Computed values

hybrid DFT (HSE06) predicts that a N interstitial in AlN (aluminum nitride) (spin-1/2 center with charge +2 and roughly C1 symmetry) has a spin population summed over all Al atoms of 0.07 electrons and a spin population summed over all N atoms of 0.93 electrons. RPBE//rev-vdW-DF2 predicts that the reaction of Ti(N(CH₃)₂)2Cl₂* with AlH₂* to give Ti(N(CH₃)₂)2Cl* and AlH₂Cl* on Al-terminated γ-TiAl(110) has an activation barrier from reactants adsorbed at infinite separation of 0.52 eV. RPBE gives cubic Cu (copper) (space group #225) ((111)[112̄] shear test under a steady hydrostatic tensile preload of 2 GPa, otherwise free to deform, stress and strain zeroed after preloading) a true shear stress τ at γ = 15.8% of 1.85 GPa, a true shear stress τ at γ = 17.5% of 1.78 GPa and a true shear stress τ at γ = 21% of 1.51 GPa. r2SCAN+rVV10//rev-vdW-DF2 predicts that atomic C coadsorbed with 7.1 preadsorbed CO per nm² on Mo(110) (lateral cell area: 1.12 nm²) (remark: the same calculation in rev-vdW-DF2 missed its lab check on clean surfaces; the layer rearranges into a higher form than its reference, and a lower one may exist) has a formation energy (reference species: CH₄(g), H₂(g)) of 1.05 eV and a change in adsorption energy relative to the clean surface (positive = weaker binding) of 0.11 eV.